{"compound": "tetragonal MnFeGa2(100) surface", "space_group": "I4/mmm, No. 139", "method": "r2SCAN meta-GGA", "work function φ [eV]": 4.56}
{"compound": "orthorhombic ScHfSi2(110) surface", "space_group": "Amm2, No. 38", "method": "r2SCAN meta-GGA", "work function φ [eV]": 4.10}
{"compound": "tetragonal ScMg2Zn(100) surface", "space_group": "I4/mmm, No. 139", "method": "r2SCAN meta-GGA", "work function φ [eV]": 3.66}
{"compound": "tetragonal CaSc4Au5(111) surface", "space_group": "P4/mmm, No. 123", "method": "r2SCAN meta-GGA", "work function φ [eV]": 3.37}
{"compound": "HoCoGe3", "space_group": "Cmmm", "system": "(131) surface, no spin", "method": "r2SCAN meta-GGA", "work function φ [eV]": 4.16}
{"compound": "tetragonal Ta2Ru(001) surface", "space_group": "I4/mmm, No. 139", "method": "DFT (PBEsol)", "work function φ [eV]": 3.83}
{"compound": "orthorhombic MgNiP(112) surface", "space_group": "Pnma, No. 62", "system": "no spin", "method": "r2SCAN meta-GGA", "work function φ [eV]": 4.09}
{"compound": "orthorhombic ZrAsTe(011) surface", "space_group": "Immm, No. 71", "method": "r2SCAN+D4", "work function φ [eV]": 5.10}
{"compound": "cubic Mn3Ru(331) surface", "space_group": "Fm-3m, No. 225", "method": "r2SCAN meta-GGA", "work function φ [eV]": 4.19}
{"compound": "orthorhombic Mn4RuAl5(110) surface", "space_group": "Pmmm, No. 47", "method": "r2SCAN meta-GGA", "work function φ [eV]": 4.68}
{"compound": "hexagonal Zr5Sn3Si(11-22) surface", "space_group": "P6_3/mcm, No. 193", "method": "r2SCAN+rVV10", "work function φ [eV]": 4.06}
{"compound": "MgAg6Cd", "space_group": "Pmm2", "system": "(100) surface", "method": "r2SCAN meta-GGA", "work function φ [eV]": 4.18}